Calculated properties

With PET-OMat-S (machine-learned potential), we obtain for Mn2HgSn (Pmmm) (remark: not the ground state) a shear modulus (Hill average) of 25.42 GPa, a Young's modulus (Hill average) of 65.61 GPa, a Poisson's ratio (Hill average) of 0.290, a longitudinal speed of sound in a polycrystal of 2.953 km/s, a transverse speed of sound in a polycrystal of 1.605 km/s and an elastic Debye temperature of 203.2 K.
With DFT-PBEsol, we obtain for InGaTe3 (C2/m) a lattice constant a of 18.08 Å, a lattice constant b of 4.305 Å, a lattice constant c of 8.093 Å, a density of 6.165 g/cm³, a mean distance to the nearest neighbour of 2.780 Å and a β of the conventional cell of 104.0 °.
With PET-OMAD-S (machine-learned potential), we obtain for GaAl3N2As2 (R3m) an energy of formation of -0.45 eV per atom.
Calculations on Fe3Co3Ni4 (P4mm) with DFT-PBEsol (remark: doubtful) yield a density of states within about 0.2 eV of the Fermi level of 1.050 states/eV per atom, a spin polarisation near the Fermi level of -32.49 % and a largest spin moment on one atom of 2.642 μB.
Calculations on Mg3ZnTe4 (Cmmm) (+1.5% uniaxial strain along [001]) with HSE06@PBE yield a calculated smallest direct gap of 0.815 eV.
With rev-vdW-DF2, we obtain for WMo3O8 (P-6m2) a volume of 11.5 Å³ per atom.
Calculations on cuprite (cuprous oxide) with PBE+SOC yield a calculated band gap of 0.52 eV. As measured, Cu2O (Pn-3m) has a band gap of 2.16 eV.
Calculations on CoCu2Al6 (P-3m1) with rVV10 yield a density of states within about 0.2 eV of the Fermi level of 0.388 states/eV per atom.